Calculated properties

## ZrScSi in #189
DFT-LDA results
density of states within about 0.4 eV of the Fermi level: 1.104 states/eV per atom

## ZrHf2N in #52, V_N× defect, simulation box of 32 atoms
r²SCAN+SOC results
density of states within about 0.4 eV of the Fermi level: 0.590 states/eV per atom

## La3Te2S in #164
HSE06 hybrid DFT results
density of states within about 0.4 eV of the Fermi level: 0.505 states/eV per atom

## BiPdMg2 in #123, Zn_Mg defect, site fraction 1/16
r²SCAN+SOC results
density of states within about 0.4 eV of the Fermi level: 0.349 states/eV per atom